DFT results

crystal; space group; case; method; calculated band gap [eV]
Sc3AlN4; Pm-3m; -1.5% axial strain in the [001] direction; vdW-DF-C09; 0.25